Computed values

With DFT-r2SCAN, we obtain for interstitial F in Pb2ZrTiO6 (R3m) a shortest F–Ti bond length, q = -1 of 2.19 Å.

Calculations on As incorporated on the Zr sublattice in m-zirconium oxide (charge 0, spin 1/2, about C1 symmetry, nucleus: O with 1 As at 1.78 Å and 2 Zr at 2.18 to 2.25 Å, 1.78 Å from the atom with the most spin) with DFT-HSE06 (remark: this charge is never the stable one) yield a principal component of A(¹⁷O) with the smallest absolute value of -22.5 MHz, an intermediate-magnitude principal value of the ¹⁷O hyperfine tensor of -23.2 MHz, a largest-magnitude principal value of the ¹⁷O hyperfine tensor of -70.0 MHz and a core contribution to the ¹⁷O Fermi contact term of 12.2 MHz.

Calculations on an N atom (bonded to 3 Si at 1.74 to 1.76 Å; 5.9 Å from the defect's centre; 0.8 Å into the amorphous Si3N4 from the interface) at a Si vacancy with added 2 H (charge -1; spin moment 1 μB; 4.3 Å into the Si from the interface) in a stack of Si(001) with an overlayer of Si3N4 with PBEsol ΔSCF on HSE06 geometries (remark: atoms' shifts narrowly missed their lab check; one small model of the interface; the mean of any spin-split line) yield a N 1s core-level shift relative to the same atom in the defect-free structure of -0.26 eV.

With CCSD(T)//ωB97X-D3(BJ), we obtain for gaseous NbOF (name: fluorooxoniobium) (remark: not checked against measurements) an IP_vert of 8.01 eV, an adiabatic ionization potential of 7.98 eV and an EA (vertical) of 1.32 eV.

With transition-state theory on r2SCAN+rVV10, we obtain for bis(ethylcyclopentadienyl)ruthenium adsorbed on a full inhibitor layer of butanethiol (bound by BuSH + OH* → C4H9S* + H2O; 2.7 per nm²) on amorphous TiO2 with 4.1 OH/nm² (1.46 nm² cell) (remark: not checked against measurements; one patch of a glass that a learned potential made; with estimated vibrations) an activation energy of non-dissociative desorption at 250 °C (Arrhenius) of 0.73 eV, a log10 of the prefactor of molecular desorption in s⁻¹ at 250 °C of 18.2, a lg(k_des/s⁻¹), molecular desorption, T = 150 °C of 9.5, a lg(k_des/s⁻¹), molecular desorption, T = 250 °C of 11.2 and a lg(k_des/s⁻¹), molecular desorption, T = 350 °C of 12.3.

Calculations on hexagonal Ta-Zn compound TaZn2 (No. 194) (r2SCAN structure) with LAK yield an average carrier speed at the Fermi level of 4.29 ×10⁵ m/s.

Calculations on the reaction [C4H7O2]* + MoO2Cl2 → Cl* + [C4H7O2]MoO2Cl at a full inhibitor layer of butanoic acid (bound by nPrCOOH + NH2* → C4H7O2* + NH3; 4.3 per nm²) on amorphous Si3N4 with 4.3 NH2 and 4.3 NH per nm² (1.16 nm² cell, gas at 10 Pa) with transition-state theory on rev-vdW-DF2//r2SCAN+rVV10 (remark: not checked against measurements; a higher saddle may lie on the way; from a constrained structure, not a true saddle; its edge-sharing tetrahedra may be unusually reactive; one patch of a glass that a learned potential made; other bonds change too; the slab has a lower form; the true top may be higher; with estimated vibrations) yield a base-10 logarithm of the unimolecular rate constant from the adsorbed state in s⁻¹ at 400 °C of -11.4.

Calculations on an In atom (bonded to 6 O; 2.63 Å from the defect) at interstitial H (charge +1; as a hydroxyl; nearest metals Ga at 2.4 Å, In at 2.6 Å, In at 2.6 Å, Zn at 2.7 Å and In at 2.8 Å) in amorphous In-Ga-Zn oxide (In:Ga:Zn = 3:1:2) with DFT-r2SCAN (remark: such values missed their lab check, which had only other elements; a learned potential made the glass) yield a C_Q(¹¹⁵In) of -138 MHz and a η (EFG) of 0.47.

With scalar-relativistic r2SCAN, we obtain for the Kr–Rh pair (neutral atoms, isolated) (lowest electronic state found) an energy gap between the two lowest electronic configurations found at 2.8 Å of 0.10 eV and an energy gap between the two lowest electronic configurations found at 3 Å of 0.07 eV.

Calculations on cubic aluminium (Al) (No. 225) (in compression along [110], other stresses relaxed) with DFT-r2SCAN (remark: past the first instability in r2SCAN) yield a stored elastic energy at 25% strain in compression of 1194.2 meV per atom.

Calculations on V5Si3 (I4/mcm) (r2SCAN structure) with LAK + Boltzmann transport with a constant relaxation time (remark: the same calculation in r2SCAN missed its lab check on Hall coefficients for a constant mean free path; the mean Hall coefficient's sign depends on the scattering that is assumed) yield a weak-field ordinary Hall coefficient at 295 K with the magnetic field along the a axis of 0.886 ×10⁻¹⁰ m³/C, a low-field ordinary RH (295 K, H ∥ c) of -2.37 ×10⁻¹⁰ m³/C and a directional mean of the ordinary Hall coefficient for ωcτ ≪ 1 at 295 K (RH < 0 for electrons) of -0.199 ×10⁻¹⁰ m³/C.

With DFT-r2SCAN, we obtain for an O atom (bonded to 2 In and 2 Zn; 3.26 Å from the defect) at an O vacancy (charge 0; the missing O was bonded to 2 In and 2 Ga; nearest metals Ga at 1.7 Å, In at 1.8 Å, In at 2.4 Å, Ga at 2.5 Å and In at 3.3 Å) in low-density amorphous InGaZnO4 (5.53 g/cm³) (remark: not checked against measurements; a learned potential made the glass; with the core hole its sign may differ) an initial-state chemical shift of the O 1s binding energy from its mean in the defect-free film of -0.36 eV and an initial-state O 1s core-level shift (CLS) from the same atom's binding energy in the pristine structure of 0.04 eV.